DFT results

According to r²SCAN+rVV10, the band of the antisymmetric deformation of CH3 bonded to C (2 modes per cell) at the reacting site after the step O-H* + Si(nPr)(OMe)3 → O-Si(nPr)(OMe)2* + MeOH on amorphous SiO2 surface model (OH coverage = 4.1 nm⁻²) (1.5 nm² cell) (remark: not checked against measurements; one small patch, and a learned potential made the glass; the product may have lower forms) has an absolute IR intensity A per cell (E-field perpendicular to the surface) of 4.1 km/mol.
At the rev-vdW-DF2 level, the band of the umbrella of CH3 bonded to C (mixed with the wag of CH2 bonded to C and N; one mode per cell) at the reacting site after the step Si-H* + Hf(NEtMe)4 → Si-NEtMe* + HfH(NEtMe)3 on Si(100)-(2×1), with one H on each dimer atom (1.2 nm² cell) (remark: not checked against measurements; the product may have lower forms) shows an absolute IR intensity A per cell (E-field perpendicular to the surface) of 9.3 km/mol.
According to PBEsol, the band of the N-H stretch of hydrogen-bonded NH2 bonded to two Si (the lower in wavenumber of 2 such; one mode per cell) at the reacting site after the step N-H* + MoF6 → N-MoF5* + HF on β-Si3N4(0001) with 6.0 NH2 and 6.0 NH per nm² (1.5 nm² cell) (remark: not checked against measurements; the product may have lower forms) has an absolute IR intensity A per cell (E-field perpendicular to the surface) of 5.6 km/mol.